Calculated properties

In4BAs5 (space group R3m, rhombohedral), lattice parameters set to In4BSb5 values
functional: DFT (PBEsol)
remark: without LO-TO splitting
top optical phonon: 518 cm⁻¹

Sc2GaP (space group Cmcm, orthorhombic), +1% (001) biaxial strain
functional: HSE06 hybrid DFT
volume: 19.7 Å³ per atom

LaLuScAg3 (space group I4/mmm)
functional: DFT-LDA
density of states within about 0.4 eV of the Fermi level: 0.949 states/eV per atom

AsSCl (space group P63mc)
functional: DFT-LDA
bulk modulus: 34 GPa

PbMg4SeTe4 (space group I4/mmm)
functional: HSE06 hybrid DFT
volume: 26.8 Å³ per atom

TiPtSSe3 (space group Pm, monoclinic), +0.75% (100) biaxial strain
functional: DFT-LDA
calculated band gap: 0.00 eV

Fe5Co3 (space group R32, rhombohedral)
functional: r2SCAN meta-GGA
volume: 11.6 Å³ per atom

YIr3B2 (space group P6/mmm, hexagonal)
functional: DFT (PBEsol)
remark: without LO-TO splitting
top optical phonon: 656 cm⁻¹

IrRh2Pt (space group I4/mmm, tetragonal)
functional: HSE06 hybrid DFT
calculated band gap: 0.00 eV

VCrB (space group Ima2, orthorhombic)
functional: DFT-LDA
remark: doubtful: the cell and its end members may not have kept one structure
energy of mixing from Cr2B and V2B in the I4/mcm structure: -11.12 meV/atom

arsenic sulfoiodide (space group P3m1, trigonal)
functional: GW (G0W0 from r²SCAN)
calculated band gap: 2.11 eV

AuInSe4 (space group C2/m, monoclinic)
functional: HSE06 hybrid DFT
remark: doubtful: it relaxed to a cell whose proportions differ from the given one's by over 8%
density of states within about 0.2 eV of the Fermi level: 0.131 states/eV per atom
shear modulus (Hill average): 14.33 GPa
Young's modulus (Hill average): 36.98 GPa
Poisson's ratio (Hill average): 0.290
longitudinal speed of sound in a polycrystal: 2.647 km/s
transverse speed of sound in a polycrystal: 1.439 km/s

Y6LuScO2 (space group Fm-3m, cubic)
functional: SevenNet-l3i5 (machine-learned potential)
energy of formation: -1.20 eV per atom

KAlC2O6 (space group R-3, rhombohedral)
functional: PET-OMat-S (machine-learned potential)
lowest optical phonon at the zone centre (negative if imaginary): 124.6 cm⁻¹
mean lattice thermal conductivity at 300 K: 4.855 W/(m K)
lattice thermal conductivity across the c axis at 300 K: 6.376 W/(m K)
lattice thermal conductivity along the c axis at 300 K: 1.812 W/(m K)
mean lattice thermal conductivity at 300 K with a single isotope of each element: 4.876 W/(m K)

Ba2Al3Ge (space group P-6m2, hexagonal)
functional: SevenNet-0 (machine-learned potential)
energy of formation: -0.37 eV per atom

YRh (space group P2_1/m, monoclinic)
functional: PBEsol+DMFT
largest lasting moment of a d shell in the paramagnet: 0.035 μB
largest instantaneous moment of a d shell: 1.148 μB
mass enhancement of the quasiparticles: 1.054

RbCsMgBrCl3 (space group I4mm, tetragonal)
functional: DFT (PBEsol)
shear modulus (Hill average): 8.98 GPa
Young's modulus (Hill average): 23.19 GPa
elastic constant C11: 40.69 GPa
elastic constant C12: 12.11 GPa
elastic constant C13: 9.13 GPa
elastic constant C33: 27.96 GPa

CuGa3P2Te2 (space group P-4m2), on the lattice of CuGa3P2Se2
functional: r2SCAN meta-GGA
lowest optical phonon at the zone centre (negative if imaginary): 37.53 cm⁻¹

CdHgZn2Se4 (space group P3m1, trigonal), sheared by +6.75% between the [11-20] and [1-100] axes
functional: optB86b-vdW
energy relative to the unstrained cell: 5.515 meV/atom
shear stress: 1.023 GPa

Lu2TeSeH2 (space group P-6m2, hexagonal), 1/1 SL
functional: DFT (PBEsol)
hole mass (harmonic mean over directions): 0.155 m_e
shear modulus (Hill average): 69.52 GPa
Young's modulus (Hill average): 164.7 GPa
elastic constant C11: 172.1 GPa
elastic constant C12: 45.01 GPa
elastic constant C13: 41.77 GPa

Rb2AgAuTe2 (space group P-6m2, hexagonal)
functional: DFT (PBEsol)
elastic constant C44: 11.34 GPa
Poisson's ratio (Hill average): 0.275
longitudinal speed of sound in a polycrystal: 2.860 km/s
transverse speed of sound in a polycrystal: 1.593 km/s
elastic Debye temperature: 164.6 K

KFeO6Cl (space group P312, trigonal)
functional: DFT (PBEsol)
elastic constant C44: 15.94 GPa
largest spin moment on one atom: 1.568 μB
Poisson's ratio (Hill average): 0.285
longitudinal speed of sound in a polycrystal: 5.908 km/s
transverse speed of sound in a polycrystal: 3.242 km/s
elastic Debye temperature: 461.0 K

Cu3Au2Sn (space group C2/m, monoclinic), -1% (010) biaxial strain
functional: r2SCAN meta-GGA
lattice constant a: 8.814 Å
lattice constant b: 3.532 Å
lattice constant c: 6.364 Å
density: 12.52 g/cm³
mean distance to the nearest neighbour: 2.628 Å
shortest distance from Au to its first shell of neighbours: 2.621 Å

NaLi2AgI4 (space group I-42m, tetragonal)
functional: r²SCAN+D4
volume: 35.6 Å³ per atom